1. a-In-Zn-O (cation ratio In:Zn = 1:5), Zn atom (bonded to 4 O; 3.38 Å from the defect) at interstitial H (charge -1; as H on metal; nearest metals Zn at 1.6 Å, In at 1.9 Å, Zn at 2.2 Å, Zn at 3.1 Å and In at 3.2 Å): LAK on r2SCAN geometries (remark: such values missed their lab check; a learned potential made the glass; usually not the lowest form at this charge; includes a lasting rearrangement of the glass) zinc-67 quadrupolar coupling C_Q 26.9 MHz
2. amorphous Ga-Zn oxide (Ga:Zn = 1:1), Zn atom (bonded to 4 O; 3.66 Å from the defect) at an O vacancy holding one H (charge +1; as H on metal; the missing O was bonded to 1 Ga and 3 Zn; nearest metals Ga at 1.9 Å, Zn at 2.1 Å, Zn at 2.7 Å, Ga at 2.8 Å and Zn at 3.1 Å): r2SCAN (remark: such values missed their lab check; a learned potential made the glass; the sign means little, as η is near 1) zinc-67 quadrupolar coupling C_Q 14.7 MHz, η_Q 0.91
3. a-In-Zn-O (cation ratio In:Zn = 1:2), Zn atom (bonded to 4 O at 1.92 to 1.97 Å), defect-free, quenched sample 5: r2SCAN with semicore states (remark: such values missed their lab check; a learned potential made the glass) zinc-67 quadrupolar coupling C_Q -13.9 MHz
4. amorphous Ga-Zn oxide (Ga:Zn = 1:2), Zn atom (neighbours O at 1.90, 1.95, 2.01 and 2.11 Å; nearest metal Zn at 3.18 Å; 3.47 Å from the defect) at interstitial H (charge +1; as a hydroxyl; nearest metals Ga at 2.5 Å, Zn at 2.5 Å, Zn at 2.8 Å, Ga at 3.0 Å and Zn at 3.3 Å): LAK on r2SCAN geometries (remark: such values missed their lab check; a learned potential made the glass; includes a lasting rearrangement of the glass) zinc-67 quadrupolar coupling C_Q -21.7 MHz, η_Q 0.67
5. a-Ga-Zn-O (cation ratio Ga:Zn = 1:5), Zn atom (bonded to 4 O at 1.91 to 2.02 Å), defect-free, quenched sample 5: r2SCAN with semicore states (remark: such values missed their lab check; a learned potential made the glass; the sign means little, as η is near 1) zinc-67 quadrupolar coupling C_Q -21.9 MHz
6. a-In-Zn-O (cation ratio In:Zn = 1:1), Zn atom (bonded to 4 O; 3.11 Å from the defect) at an O vacancy holding one H (charge -1; as H on metal; the missing O was bonded to 1 In and 2 Zn; nearest metals Zn at 1.7 Å, In at 1.9 Å, Zn at 2.0 Å, Zn at 3.1 Å and Zn at 3.4 Å): HSE06 on r2SCAN geometries (remark: such values missed their lab check; a learned potential made the glass; it may ionize in a larger cell; metals trap two of the electrons, and in HSE06 such forms are almost never as stable as charge +1) zinc-67 quadrupolar coupling C_Q 20.2 MHz